Simulation summary

With r²SCAN, we obtain for a Ga atom (bonded to 5 O; 3.41 Å from the defect) at interstitial H (charge -1; as a hydroxyl; nearest metals Ga at 2.4 Å, Ga at 2.7 Å, In at 2.7 Å, Ga at 2.8 Å and In at 3.2 Å) in non-crystalline In-Ga oxide of metal composition In:Ga = 1:5 (remark: not checked against measurements; a learned potential made the glass; it may ionize in a larger cell; metals trap two of the electrons, and in HSE06 such forms are almost never as stable as charge +1; without the cell's charged background, about 0.2 eV higher per unit of positive charge; with the core hole its sign may differ) an initial-state gallium 1s core-electron binding energy minus its mean value in the film without defects of 0.04 eV and a Ga 1s binding energy shift in the initial-state approximation, relative to the same atom without the defect of -0.17 eV.

With r²SCAN, we obtain for a Ga atom (bonded to 4 O; 3.14 Å from the defect) at an O vacancy holding one H (charge +1; as H on metal; the missing O was bonded to 2 In and 1 Ga; nearest metals Ga at 1.9 Å, In at 2.7 Å, Ga at 3.0 Å, Ga at 3.2 Å and In at 3.2 Å) in non-crystalline In-Ga oxide of metal composition In:Ga = 1:2 (remark: not checked against measurements; a learned potential made the glass; without the cell's charged background, about 0.2 eV higher per unit of positive charge; with the core hole its sign may differ) an initial-state gallium 1s core-electron binding energy minus its mean value in the film without defects of 0.31 eV and a Ga 1s binding energy shift in the initial-state approximation, relative to the same atom without the defect of -0.04 eV.

With r²SCAN, we obtain for a Ga atom (bonded to 4 O; 2.28 Å from the defect) at an O vacancy holding one H (charge -1; as H on metal; the missing O was bonded to 2 In and 1 Ga; nearest metals In at 1.6 Å, Ga at 2.4 Å, In at 2.4 Å, Ga at 2.8 Å and Zn at 3.1 Å) in amorphous In-Ga-Zn-O (In:Ga:Zn = 2:3:1) (remark: not checked against measurements; a learned potential made the glass; metals trap two of the electrons, and in HSE06 such forms are almost never as stable as charge +1; without the cell's charged background, about 0.2 eV higher per unit of positive charge; with the core hole its sign may differ) an initial-state gallium 1s core-electron binding energy minus its mean value in the film without defects of -0.12 eV and a Ga 1s binding energy shift in the initial-state approximation, relative to the same atom without the defect of -0.06 eV.

Calculations on a Ga atom (bonded to 5 O; 2.83 Å from the defect) at interstitial H (charge -1; as H on metal; nearest metals Ga at 1.6 Å, Ga at 1.8 Å, Ga at 2.8 Å, Ga at 2.8 Å and Ga at 3.0 Å) in Ga₂O₃ in the amorphous state with r²SCAN (remark: not checked against measurements; a learned potential made the glass; usually not the lowest form at this charge; includes a lasting rearrangement of the glass; without the cell's charged background, about 0.2 eV higher per unit of positive charge; with the core hole its sign may differ) yield an initial-state gallium 1s core-electron binding energy minus its mean value in the film without defects of 0.21 eV and a Ga 1s binding energy shift in the initial-state approximation, relative to the same atom without the defect of 0.10 eV.

Calculations on a Ga atom (bonded to 5 O; 3.29 Å from the defect) at an O vacancy holding two H (charge +2; as one H on metal and a hydroxyl; the missing O was bonded to 2 Ga and 1 Zn; nearest metals Ga at 1.7 Å, Zn at 2.0 Å, Ga at 2.5 Å, Zn at 2.9 Å and Ga at 3.1 Å) in non-crystalline Ga-Zn oxide of metal composition Ga:Zn = 2:1 with r²SCAN (remark: not checked against measurements; a learned potential made the glass; includes a lasting rearrangement of the glass; without the cell's charged background, about 0.2 eV higher per unit of positive charge; with the core hole its sign may differ) yield an initial-state gallium 1s core-electron binding energy minus its mean value in the film without defects of -0.02 eV and a Ga 1s binding energy shift in the initial-state approximation, relative to the same atom without the defect of -0.12 eV.

With r²SCAN, we obtain for a Ga atom (with a share of the trapped electrons; neighbours O at 1.83, 1.94 and 1.98 Å; nearest metal In at 2.70 Å; 3.02 Å from the defect) at an O vacancy holding one H (charge -1; as H on metal; the missing O was bonded to 2 In, 1 Ga and 1 Zn; nearest metals In at 2.0 Å, In at 2.2 Å, Zn at 2.5 Å, Ga at 3.0 Å and Zn at 3.1 Å) in amorphous In-Ga-Zn-O (In:Ga:Zn = 2:1:3) (remark: not checked against measurements; a learned potential made the glass; metals trap two of the electrons, and in HSE06 such forms are almost never as stable as charge +1; without the cell's charged background, about 0.2 eV higher per unit of positive charge; with the core hole its sign may differ) an initial-state gallium 1s core-electron binding energy minus its mean value in the film without defects of 0.18 eV and a Ga 1s binding energy shift in the initial-state approximation, relative to the same atom without the defect of 0.14 eV.

Calculations on a Ga atom (bonded to 6 O; 3.94 Å from the defect) at an O vacancy (charge +2; the missing O was bonded to 3 Ga; nearest metals Ga at 1.9 Å, Ga at 2.6 Å, Ga at 2.8 Å, Ga at 3.0 Å and Ga at 3.0 Å) in non-crystalline Ga-Zn oxide of metal composition Ga:Zn = 5:1 with r²SCAN (remark: not checked against measurements; a learned potential made the glass; includes a lasting rearrangement of the glass; without the cell's charged background, about 0.2 eV higher per unit of positive charge; with the core hole its sign may differ) yield an initial-state gallium 1s core-electron binding energy minus its mean value in the film without defects of -0.16 eV and a Ga 1s binding energy shift in the initial-state approximation, relative to the same atom without the defect of 0.06 eV.

Calculations on a Ga atom (bonded to 4 O; 3.52 Å from the defect) at an O vacancy holding one H (charge -1; as H on metal; the missing O was bonded to 2 Ga and 1 Zn; nearest metals Ga at 1.8 Å, Ga at 1.8 Å, Zn at 2.4 Å, Zn at 3.0 Å and Zn at 3.3 Å) in non-crystalline Ga-Zn oxide of metal composition Ga:Zn = 1:1 with r²SCAN (remark: not checked against measurements; a learned potential made the glass; metals trap two of the electrons; without the cell's charged background, about 0.2 eV higher per unit of positive charge; with the core hole its sign may differ) yield an initial-state gallium 1s core-electron binding energy minus its mean value in the film without defects of -0.34 eV and a Ga 1s binding energy shift in the initial-state approximation, relative to the same atom without the defect of -0.05 eV.